Simulation summary

crystal, case, method, remark, G(products) − G(reactants) at 25 °C with each gas at 1 bar [eV], G(products) − G(reactants) at 400 °C with each gas at 1 bar [eV], G(products) − G(reactants) at 900 °C with each gas at 1 bar [eV]
amorphous Si₄₄O₆₆ cell representing SiOₓ at x = 1.5, "reaction Si-Si + HCl → Si-Cl + H-Si of one molecule with one Si-Si bond, at one 2.3 Å bond picked for a low transition state, with the attacked Si bonded to 2 O and 2 Si, and the leaving Si to 3 O and 1 Si at angles of 107°, 108° and 116° to the bond", r2SCAN+rVV10, this method missed its lab check on reaction energies; the glass is a bond-switching model, 0.28, 0.88, 1.64
BPSG dielectric containing three boron and two phosphorus atoms per 14 silicon atoms (represented by Si₂₈B₆P₄O₇₅), "reaction B-O + HBr → B-Br + H-O of one molecule with one B-O bond, at one 1.36 Å bond picked as typical, with the attacked B bonded to 3 O, and the leaving O to 1 B and 1 Si at an angle of 137° to the bond", r2SCAN+rVV10, this method missed its lab check on reaction energies; the glass is a bond-switching model; the attacked bond doesn't fully break, 1.01, 1.63, 2.44
P-doped amorphous SiO2 (PSG) with eight Si atoms for every P atom (simulation cell Si₃₂P₄O₇₄), "reaction P-O + CH3OH → P-OCH3 + H-O of one molecule with one P-O bond, at one 1.56 Å bond picked as typical, with the attacked P bonded to 4 O, and the leaving O to 1 P and 1 Si at an angle of 124° to the bond", r2SCAN+rVV10, this method missed its lab check on reaction energies; the glass is a bond-switching model; the search may have missed a lower form, 1.81, 2.47, 3.31
a-CaMgSi₂O₆, "reaction Si-O + NH3 → Si-NH2 + H-O of one molecule with one Si-O bond, at one 1.65 Å bond picked for a low product, with the attacked Si bonded to 4 O, and the leaving O to 1 Si and 2 Mg at angles of 113° and 125° to the bond", r2SCAN+rVV10, this method missed its lab check on reaction energies; a learned potential made the glass; other bonds change too; the search is unsure in glasses with a metal, 0.48, 1.11, 1.90
densified amorphous SiO2, "reaction Si-O + H2 → Si-H + H-O of one molecule with one Si-O bond, at one 1.61 Å bond picked as typical, with the attacked Si bonded to 4 O, and the leaving O to 2 Si at an angle of 142° to the bond", r2SCAN+rVV10, this method missed its lab check on reaction energies; the glass is a bond-switching model, 2.30, 2.78, 3.42
amorphous Si2N2O, "reaction Si-O + H2S → Si-SH + H-O of one molecule with one Si-O bond, at one 1.63 Å bond picked for a low transition state, with the attacked Si bonded to 3 O and 1 N, and the leaving O to 2 Si at an angle of 122° to the bond", r2SCAN+rVV10, this method missed its lab check on reaction energies; a learned potential made the glass; the attacked bond doesn't fully break, 0.92, 1.55, 2.35
a-WO₃, "reaction W-O + HF → W-F + H-O of one molecule with one W-O bond, at one 1.94 Å bond picked as typical, with the attacked W bonded to 6 O, and the leaving O to 2 W at an angle of 121° to the bond", r2SCAN+rVV10, "this method missed its lab check on reaction energies; a learned potential made the glass; its cells are open ones, with large voids; the search is unsure in glasses with a metal; the attacked bond doesn't fully break", 0.75, 1.33, 2.08
a-GeS₂, "reaction Ge-S + H2S → Ge-SH + H-S of one molecule with one Ge-S bond, at one 2.42 Å bond picked for a low product, with the attacked Ge bonded to 2 S, and the leaving S to 2 Ge at an angle of 89° to the bond", r2SCAN+rVV10, this method missed its lab check on reaction energies; a learned potential made the glass; other bonds change too; the search may have missed a lower form, 0.33, 0.89, 1.59
Si₅₂N₅₆H₁₆ supercell representing Si-rich amorphous SiN:H with 13 at% H, "reaction Si-Si + HCl → Si-Cl + H-Si of one molecule with one Si-Si bond, at one 2.43 Å bond picked for a low transition state, with the attacked Si bonded to 3 N and 1 Si, and the leaving Si to 1 H, 2 N and 1 Si at angles of 106°, 110° and 117° to the bond", r2SCAN+rVV10, this method missed its lab check on reaction energies; the glass is a bond-switching model; other bonds change too; the attacked bond doesn't fully break, 0.83, 1.46, 2.28